Calculated properties

formula; space group; method; result
Ti4Nb2In3; C2/m; r2SCAN; ΔEf -0.14 eV atom⁻¹
In5Br4Cl; R-3m; r2SCAN+rVV10 shifted to the HSE06 gap; "n(E ⊥ c) at 589 nm 2.76; refractive index n in the crystallographic c direction at λ = 589 nm 2.74"